LuCoH₆ (R-3m, rhombohedral), in the LaCoH₆ lattice; hybrid DFT (HSE06); calculated electronic band gap 2.6 eV